Computed values

Formula; Space group; Case; Theory; Result
KRhGa2; P4/nmm; -; r²SCAN+rVV10; net moment 0.0 μB/atom
SiTe2; I-43m; -; r2SCAN meta-GGA; volume 43 Å³/atom
CaGa2As2; R-3m; -; r²SCAN+rVV10; bulk modulus 64 GPa
ordered Cu2Te2.5S0.5; Pmmn; (021) surface plane; r2SCAN meta-GGA; work function 4.9 eV